DFT results

| compound | symmetry | functional | result |
|---|---|---|---|
| Y6Te2S | C2/m | r2SCAN+rVV10 | formation energy per atom -1.23 eV per atom |
| F7Fr3Y | Cm, #8 | HSE06 hybrid DFT | magnitude of the largest F magnetic moment within atomic spheres 0.48 Bohr magnetons |